Calculated properties

When H_i (q = 0) in Si3Ge2Sn (P3m1, no. 156) (24-atom supercell) is calculated with DFT-PBEsol, the calculated highest occupied to lowest unoccupied eigenvalue gap is 0.000 eV.

We ran DFT-PBE on Mg_In (site 3 of 4) in indium gallium aluminum antimonide In4GaAlSb6 (Pm, no. 6) (sublattice concentration 1/8) and found that its calculated highest occupied to lowest unoccupied eigenvalue gap is 0.000 eV.

When As_P (q = 0) in Ga2In2As3P (Fmm2, no. 42) (in-plane biaxial strain of -1%, (010)-oriented ({100} in the tetragonal setting), supercell size 32 atoms) is calculated with DFT-PBEsol, the calculated highest occupied to lowest unoccupied eigenvalue gap is 0.060 eV.

When P_i (q = 0) in In3P2Sb (P2, no. 3) (24-atom supercell) is calculated with DFT (LDA), the calculated highest occupied to lowest unoccupied eigenvalue gap is 0.000 eV.

We ran DFT-PBE on WMoO6 (P4mm) and found that its calculated highest occupied to lowest unoccupied eigenvalue gap is 0.189 eV and its calculated width of the largest electronic gap close to EF is 0.210 eV.

When As_Se (4-fold site) in zirconium selenide ZrSe2 (P21/c, no. 14) (sublattice concentration 1/16) is calculated with GFN1-xTB (tight binding) (remark: doubtful: it relaxed to a cell whose proportions differ from the given one's by over 8%), the calculated highest occupied to lowest unoccupied eigenvalue gap is 0.000 eV.

We ran DFT-PBE on Ge_i (q = 0) in Ge (P-3m1, no. 164) (biaxially strained by +1.5% in the (0001) plane, cell of 36 atoms) and found that its calculated highest occupied to lowest unoccupied eigenvalue gap is 0.000 eV.

We ran DFT-PBEsol on Sn_Ge (q = 0) (site 4 of 4) in SnSi5Ge6 (Pmm2, no. 25) (24-atom supercell) and found that its calculated highest occupied to lowest unoccupied eigenvalue gap is 0.169 eV.

We ran HSE06@PBE on MoPO5 (P4/n, no. 85) and found that its calculated highest occupied to lowest unoccupied eigenvalue gap is 2.367 eV and its highest spin magnetic moment among all atomic sites is 0.820 μB.

We ran B3LYP on normal spinel SnZn2O4 (Fd-3m, no. 227) and found that its calculated highest occupied to lowest unoccupied eigenvalue gap is 2.425 eV.

When As_Ge in ordered Ge0.25Si0.75 (P3m1, no. 156) (with 11.1% arsenic) is calculated with DFT-PBE, the calculated highest occupied to lowest unoccupied eigenvalue gap is 0.000 eV.

When HfSnS4 (Imma) is calculated with DFT (LDA), the calculated highest occupied to lowest unoccupied eigenvalue gap is 0.165 eV.